Calculated properties

With SevenNet-0 (machine-learned potential), we obtain for K3Au2I in P4/mmm, tetragonal a lowest optical phonon at the zone centre (negative if imaginary) of 26.86 cm⁻¹.